formula	symmetry	case	functional	remark	defect formation energy [eV]
La2Pt4Ga3Si	C222	neutral Ga vacancy (5-fold site), 30-atom cell, from the pure elements	DFT (PBEsol)	-	2.28
Ga2Al2P3As	Pm	neutral native gallium interstitial (Ga_i), 32-atom cell, from the pure elements	r2SCAN meta-GGA	doubtful	3.69
Ti6Ir7Al16	Fm-3m	neutral aluminum on the titanium site (AlTi), 29-atom cell, from the pure elements	DFT (PBEsol)	doubtful: a reported test of magnetic order or of stability may not show what is said of it	-0.33
CdHg3Te4	I-42m	neutral Cd vacancy, 32-atom cell, from the pure elements	HSE06 hybrid DFT	doubtful: it includes the strain energy of another functional's geometry	2.89